slab model of the orthorhombic Pca21 HfO$_{2}$ (001) surface (free-standing, 6 cation layers), polar axis along c, 4 H$_{2}$O adsorbed on each surface and 1 H⁺ transferred from the positive to the negative surface per 26 Å² cell by r²SCAN+rVV10 (remark: not checked against measurements) → surface energy σ (mean of both faces, relative to the crystal and free H2O at 0 K) -1.08 J m-2, total energy referenced to the bulk monoclinic (P21/c) crystal and isolated H$_{2}$O molecules at T = 0 K -248.8 meV per cation, energy of the parent bulk crystal relative to the bulk monoclinic (P21/c) phase 44.8 meV per cation
a free-standing (001) film of 6 cation layers cut from monoclinic (P21/c) ZrO2, 1×2 cell, bare by HSE06 on r²SCAN+rVV10 geometries (remark: not checked against measurements) → surface energy σ (mean of both faces) 1.36 J m-2, total energy relative to the bulk m-phase (P21/c) 380.7 meV per cation, absolute electrostatic potential energy difference between the vacuum regions on either side of the slab 0.00 eV
a free-standing (100) film of 5 cation layers cut from monoclinic (P21/c) Hf0.5Zr0.5O2, Hf and Zr in alternate planes, bare by r²SCAN on r²SCAN+rVV10 geometries (remark: not checked against measurements) → surface energy σ (mean of both faces) 2.05 J m-2, total energy relative to the bulk m-phase (P21/c) 702.9 meV per cation, absolute electrostatic potential energy difference between the vacuum regions on either side of the slab 0.23 eV